{"formula": "monoclinic SbTeSe4", "sg": "#12", "case": "C2/m order", "xc": "r2SCAN+D3(BJ)", "density ρ [g/cc]": 5.833, "average nearest-neighbor distance [Å]": 2.793}
{"formula": "trigonal GeSi9C2", "sg": "#156", "xc": "r2SCAN+rVV10", "density ρ [g/cc]": 2.693, "average nearest-neighbor distance [Å]": 2.167, "length of lattice vector a [Å]": 3.734, "unit-cell edge length c [Å]": 17.84, "average Ge-site bond length (4 nearest neighbors) [Å]": 2.345}
{"formula": "1T-palladium diselenide", "case": "started as C2/m", "expt.": "PdSe2 (distorted pyrite-type orthorhombic, Pbca): density = 6.77 g/cm³", "xc": "r2SCAN+D3(BJ)", "density ρ [g/cc]": 7.409, "average nearest-neighbor distance [Å]": 2.521, "length of lattice vector a [Å]": 3.746, "unit-cell edge length c [Å]": 4.875, "minimum Pd–neighbor distance d_min [Å]": 2.521}
{"formula": "orthorhombic V2W3O12", "sg": "#60", "xc": "r²SCAN", "density ρ [g/cc]": 4.939, "average nearest-neighbor distance [Å]": 1.796, "length of lattice vector a [Å]": 12.95, "lattice constant b [Å]": 9.329, "unit-cell edge length c [Å]": 9.409, "average V-site bond length (6 nearest neighbors) [Å]": 1.981}
{"formula": "rhombohedral AgCS3", "sg": "#167", "xc": "r²SCAN", "density ρ [g/cc]": 3.755, "average nearest-neighbor distance [Å]": 1.885, "length of lattice vector a [Å]": 5.868, "unit-cell edge length c [Å]": 19.22, "mean distance between the S site and its first-shell neighbors [Å]": 1.696}
{"formula": "tetragonal AgNaZnSiTe4", "sg": "#82", "xc": "PBEsol", "density ρ [g/cc]": 4.961, "average nearest-neighbor distance [Å]": 2.633, "length of lattice vector a [Å]": 6.002, "unit-cell edge length c [Å]": 13.65, "average Na-site bond length (4 nearest neighbors) [Å]": 2.931}
{"formula": "Ti3Mo5", "sg": "P4/mmm", "xc": "r²SCAN", "density ρ [g/cc]": 8.222, "average nearest-neighbor distance [Å]": 2.698, "length of lattice vector a [Å]": 3.145, "unit-cell edge length c [Å]": 12.73, "minimum Mo–neighbor distance d_min [Å]": 2.662}
{"formula": "rhombohedral ZrTi2NbN4", "sg": "#160", "xc": "r²SCAN", "density ρ [g/cc]": 6.665, "average nearest-neighbor distance [Å]": 2.168, "length of lattice vector a [Å]": 3.087, "unit-cell edge length c [Å]": 30.42, "average Zr-site bond length (6 nearest neighbors) [Å]": 2.251}